Computed values

Formula	Case	Method	Zero-point correction to the activation barrier (from the adsorbed state) [eV]	Zero-point correction to the transition-state energy (relative to the separated reactants) [eV]	Zero-point correction to the adsorption energy before reaction [eV]	Zero-point correction to the reaction energy (from the separated reactants to the separated products) [eV]
Si(111), with one OH on each top Si atom	reaction O-H* + AlMe3 → O-AlMe2* + CH4 (first ligand exchange), 1.15 nm² cell	r²SCAN+rVV10	-0.10	-0.01	0.09	0.07
α-cristobalite SiO<sub>2</sub>(101), θ(F) = 4.9 nm⁻²	ligand transfer F* + PCl3 → Cl* + PFCl2, which hands Cl to a top Si atom (originally bonded to 3 O and 1 F), cell area 1.63 nm²	r²SCAN+rVV10	-0.03	-0.02	0.01	-0.01